First-principles data

- TbCrO4 [I41/a]: constrained RPA (on r2SCAN's bands without spin) Hund's exchange J_H of the frontier d bands from constrained RPA 0.39 eV, ratio of the intersite electron-transfer energy cost to the hopping-induced orbital broadening 3.32, cRPA U/W ratio of the frontier d bands 3.72, Hubbard parameter U of the frontier d bands in the constrained random-phase approximation 3.2 eV